Calculated properties

- La$_{5}$ON$_{4}$(001) in I4/m: PBEsol surface energy 0.68 J/m²